Calculated properties

Task: estimate the r2SCAN+rVV10 result for Fr5Sr3PtBi3 [#31].
Answer: volume 45 Å³/atom

Q: What does PET-OMat, harmonic, on a structure that the potential relaxed and DFT didn't give for Ba5NiO2 [#12]?
A: The lowest optical phonon at Γ (negative if imaginary) by a learned potential is -4 cm⁻¹, the highest phonon at Γ without the LO shift by a learned potential is 381 cm⁻¹, the lowest phonon among the waves that double the cell (negative if imaginary) by a learned potential is -4 cm⁻¹ and the top of the phonon spectrum by a learned potential is 381 cm⁻¹.

Task: estimate the r2SCAN+rVV10 result for Bi2TaO5 [P-1].
Answer: volume 15 Å³/atom

Task: estimate the PBEsol+DMFT at 600 K with a fixed double counting, paramagnetic result for Sr2CoRh3 [R-3m] (double counting: fixed, bands: pbesol, kelvin: 600).
Answer: paramagnet's gap by DMFT 0.0 eV, mass enhancement by DMFT 2.26, electronic heat capacity coefficient γ by DMFT, per formula unit 67.2 mJ/(mol K²), paramagnet's largest lasting local moment along one axis by DMFT 1.25 μB and largest instantaneous local moment along one axis by DMFT 1.73 μB

Task: estimate the r2SCAN+U+rVV10 result for CuFe2Cl6 [#9].
Answer: volume 24 Å³/atom

Q: What does r2SCAN give for Re2FePd [#187]?
A: The density is 15.88 g/cm³, the energy above competing phases is 219 meV/atom, the cohesive energy is 5.81 eV/atom and the states at Fermi level is 0.86 per eV per atom.

Task: estimate the r2SCAN result for NiPd2Zn [#225].
Answer: theoretical band gap 0.0 eV

Task: estimate the PBEsol result for a (110)-oriented chalcopyrite zinc tin nitride surface.
Answer: ionization energy 5.4 eV

Q: What does the learned potential PET-MAD, at its own relaxed structure and not DFT's give for CaY2O4 [Pnma]?
A: The volume in a learned potential, at its own relaxed structure is 13.76 Å³ per atom, the formation energy in a learned potential, at its own relaxed structures is -3.641 eV per atom and the energy above rivals in a learned potential, at its own relaxed structures is 60 meV per atom.

Q: What does r2SCAN give for CoNi7 [#187]?
A: The energy of formation is 0.0 eV/atom.

Task: estimate the r2SCAN+rVV10 result for BiGaO2(CO3) [#14].
Answer: energy of formation -1.7 eV/atom

Task: estimate the r2SCAN result for Sr4NiRuO8 [#65] (remark: the magnetic order is undecided).
Answer: largest atomic moment 1.57 μB, magnetisation 0.25 T, size of the spin polarisation at Fermi level 100 % and lead of parallel spins over the best other order 1 meV per magnetic atom

Q: What does r2SCAN+rVV10 give for MoMnSb2 [Pnnm]?
A: The largest atomic moment is 3.87 μB, the magnetisation is 0.00 T, the size of the spin polarisation at Fermi level is 0.00 % and the lead of parallel spins over the best other order is -203 meV per magnetic atom.

Q: What does r2SCAN+rVV10 give for Cs4K4CrO5(N3)3F [#1]?
A: The energy of formation is -1.1 eV/atom.

Q: What does r2SCAN give for FeNi2Au [#2] (remark: the magnetic order is undecided)?
A: The net moment is 1.1 μB/atom.

Task: estimate the r2SCAN result for Cr5Te8 [P-3m1].
Answer: magnetisation μ0M in r2SCAN 0.50 T